We ran r2SCAN on intermetallic LaCo2Al in P6_3/mmc, #194 and found that its imaginary part of the interband dielectric function at 0.5 eV is 30, its imaginary part of the interband dielectric function at 0.75 eV is 40, its imaginary part of the interband dielectric function at 1 eV is 37, its imaginary part of the interband dielectric function at 1.25 eV is 38, its imaginary part of the interband dielectric function at 1.5 eV is 23 and its imaginary part of the interband dielectric function at 2 eV is 15.
We ran r2SCAN on Ta2Ru3In in P4/mmm and found that its absorption cross section per unit volume of a small sphere in water from 400 to 700 nm is 7.5 μm²/μm³ and its absorption cross section per unit volume of a small sphere in water from 700 to 1350 nm is 3.9 μm²/μm³.
When intermetallic V2WPd in Cmmm, #65 is calculated with r2SCAN, the unscreened Drude plasma energy is 4.27 eV, the lowest principal unscreened plasma frequency is 3.16 eV, the energy of the lowest-lying plasmon is 10.96 eV, the plasmonic quality factor −ε1/ε2 at 633 nm is 0.01, the αs (opaque sample) is 37 % and the visible light transmittance of a 10 nm film is 15 %.
When magnesium silver zinc antimonide (MgAg7Zn2Sb2) in Cmmm, #65 is calculated with r2SCAN, the electric field gradient (EFG) Vzz at magnesium nuclei is 0.25 ×10²¹ V/m², the asymmetry parameter of the electric field gradient at Mg is 0.28, the Mg NQCC (absolute value) is 1.20 MHz, the highest Mg NQR frequency is 0.355 MHz, the electric field gradient (EFG) Vzz at zinc nuclei is -0.44 ×10²¹ V/m² and the asymmetry parameter of the electric field gradient at Zn is 0.84.
When thallium copper tin bromide (TlCu2SnBr8) in P-1, #2 is calculated with r2SCAN+rVV10 shifted to the HSE06 gap, the refractive index at 589 nm normal to the ac plane is 1.82, the refractive index at 589 nm for light polarized at 29° to a is 2.18 and the refractive index at 36° from [001] at a wavelength of 589 nm is 2.30.
When CoO8P2SrZn in P-1, #2 is calculated with r2SCAN+U, the maximum spin moment within an atomic sphere is 2.60 μ_B.
We ran r2SCAN on intermetallic CaIr2Ga2 in P4/nmm, #129 and found that its electric field gradient (EFG) Vzz at calcium nuclei is 0.09 ×10²¹ V/m², its asymmetry parameter of the electric field gradient at Ca is 0.00, its Ca NQCC (absolute value) is 0.087 MHz and its highest Ca NQR frequency is 0.019 MHz.
When intermetallic Ba8Pt3Cu in R-3m, #166 is calculated with r2SCAN+rVV10, the visible light transmittance of a 10 nm film is 54 %, the hyperbolic bandwidth is 0.00 eV and the mean imaginary part of the interband dielectric function from 800 to 2500 nm is 19.
We ran r2SCAN+rVV10 on cesium rubidium lead antimonide (CsRbPb2Sb2) in P3m1, #156 and found that its energy spacing of the two uppermost valence bands is 0.51 eV.
We ran r2SCAN on intermetallic TaNbWRu in F-43m, #216 and found that its imaginary part of the interband dielectric function at 3 eV is 26 and its imaginary part of the interband dielectric function at 5 eV is 16.
We ran r2SCAN+rVV10 on rubidium lithium arsenide (Rb2LiAs) in Cmcm, #63 and found that its c-axis hole effective mass is 3.4 m0, its hole effective mass along the a axis is 4.3 m0 and its effective mass of holes in the b direction is 8.5 m0.
When intermetallic TaWMo in Fmm2, #42 is calculated with r2SCAN, the intraband plasma frequency is 7.11 eV, the √⟨v_F²⟩ is 8.31 ×10⁵ m/s, the λ × ρ0 is 8.66 ×10⁻¹⁶ Ω m², the minimum plasma frequency is 6.71 eV, the maximum plasma energy ħω_p is 7.40 eV and the product of resistivity and electron mean free path along the most favourable axis is 8.08 ×10⁻¹⁶ Ω m².
When strontium calcium lanthanum selenide (SrCaLa2Se4) in P2/m, #10 is calculated with r2SCAN+rVV10, the number of 5d electrons per lanthanum atom in filled states is 2.1, the number of 4f electrons per lanthanum atom in filled states is 0.2, the centre of gravity of the occupied La 4f states with respect to the Fermi energy is -2.84 eV, the number of 4p electrons per selenium atom in filled states is 4.9 and the centre of gravity of the occupied Se 4p states with respect to the Fermi energy is -4.26 eV.
When BaSrTi2OSe2F2 in I4mm is calculated with r2SCAN, the electronic density of states at the Fermi level N(EF) is 0.19 per eV per atom.
When copper rhodium germanide (Cu2RhGe) in Fmmm, #69 is calculated with r2SCAN, the reflectance at a wavelength of 450 nm is 50 %, the reflectance at a wavelength of 550 nm is 52 %, the reflectance at a wavelength of 633 nm is 53 % and the reflectance at a wavelength of 650 nm is 52 %.
We ran r2SCAN+rVV10 shifted to the HSE06 gap on intermetallic RbNa2Bi in Pmmn, #59 and found that its theoretical energy difference ΔE (absorption onset minus band gap) is 0.26 eV, its lowest photon energy with direct absorption coefficient α_dir ≥ 10 μm⁻¹ is 1.73 eV, its α_direct at λ = 589 nm is 23 per μm and its ideal solar cell efficiency for a 0.5 μm thick absorber with direct absorption only is 4.8 %.